Computed values

[r²SCAN] diiron silicide (Fe₂Si) (P3̄m1): stabilisation energy of spiral magnetic order with respect to the lowest-energy collinear order = 0.0 meV per magnetic atom, relative reduction in the energy cost of a spin twist due to competing magnetic couplings = 5 %, canting angle from collinear alignment of the spin spiral's closest spins that rotate relative to each other = 0.00 deg, magnitude of the spin-spiral wave vector q = 0 ° per nm
[r²SCAN] La₆Gd₂O₁₁ (Pm): stabilisation energy of spiral magnetic order with respect to the lowest-energy collinear order = 0.0 meV per magnetic atom, canting angle from collinear alignment of the spin spiral's closest spins that rotate relative to each other = 0.00 deg, magnitude of the spin-spiral wave vector q = 0 ° per nm
[r2SCAN+U] beta-manganese dioxide: stabilisation energy of spiral magnetic order with respect to the lowest-energy collinear order = 1.0 meV per magnetic atom, magnitude of the spin-spiral wave vector q = 233 ° per nm, pitch length of the magnetic spiral = 15 angstrom, canting angle from collinear alignment of the spin spiral's closest spins that rotate relative to each other = 67 deg
[r2SCAN+U] NiPdCl4 (P2/m): stabilisation energy of spiral magnetic order with respect to the lowest-energy collinear order = 0.5 meV per magnetic atom, magnitude of the spin-spiral wave vector q = 129 ° per nm, pitch length of the magnetic spiral = 28 angstrom, canting angle from collinear alignment of the spin spiral's closest spins that rotate relative to each other = 40 deg